DFT results

Compound; Symmetry; Theory; Remark; Result
BiSbSTe₂; R3m; PET-OMAD-S+D3(BJ) (machine-learned potential); -; "shear modulus (VRH average) 21.80 GPa; Hill Young's modulus E_H 56.68 GPa; elastic tensor component C11 80.48 GPa; elastic tensor component C12 30.74 GPa; elastic tensor component C13 37.31 GPa; elastic tensor component C33 56.69 GPa"
Ga₅AlSb₆; Cm; PET-MAD-S 1.6 (machine-learned potential); -; "shear modulus (VRH average) 27.64 GPa; Hill Young's modulus E_H 69.84 GPa"
ZrSe2; P-3m1; PBE+D3(BJ); doubtful; "shear modulus (VRH average) 25.79 GPa; Hill Young's modulus E_H 60.15 GPa; elastic tensor component C11 108.9 GPa; elastic tensor component C12 21.29 GPa; elastic tensor component C13 2.84 GPa; elastic tensor component C33 38.67 GPa"
In2Ga2SSe3; P3m1; PBE+D3(BJ); -; "shear modulus (VRH average) 17.00 GPa; Hill Young's modulus E_H 42.68 GPa; elastic tensor component C11 76.16 GPa; elastic tensor component C12 23.35 GPa"